PBEsol+DMFT gives Mn2AlB2 MAB phase a maximum long-time d-shell magnetic moment in the paramagnetic phase of 0.495 μB, a maximum instantaneous local moment of a d shell of 1.875 μB and a QP mass enhancement of 1.661.